We ran r²SCAN+rVV10 on the reaction GaMe3 → GaMe2* + Me* (dissociative adsorption) on clean Al(111) (1.10 nm² simulation cell) and found that its Ga-C distance at the transition state (a bond that the reaction breaks) is 2.62 Å and its lower bound on the transition state's imaginary frequency is 102 cm-1.